First-principles data

monoclinic Mg2Cd3S2Se3 (Cm) by r2SCAN+SOC -> mean electron mass 0.18 m_e
orthorhombic InAlAsSb (Pmmn), neutral antisite Al on the Sb sublattice (Al_Sb), vs. pure elements, 32 atoms/cell by MS-PBEl (remark: doubtful: it includes the strain energy of another functional's geometry) -> defect formation energy 0.21 eV